DFT results

* hexagonal Ag2O (space group P-3m1), (10-11) surface, 12.1 Å film: MACE-MPA-0 (machine-learned potential) surface energy γ 0.6 J/m²
* tetragonal ordered MgSn0.5Si0.5N2 (space group I-4, No. 82): SevenNet-0 (machine-learned potential) stiffness matrix element C44 111.6 GPa
* rhombohedral ordered In0.5Al0.5GaO3 (space group R3, No. 146): DFT-LDA (remark: doubtful: it includes the strain energy of another functional's geometry) E_mix (ref. InGa3O6 and InAl3O6, both R3) 4.878 meV per atom
* orthorhombic Co1 Ni3 Pd2 (space group Amm2, No. 38): EAM (force field) (remark: without LO-TO splitting) highest-frequency Γ mode without LO–TO splitting 268 cm⁻¹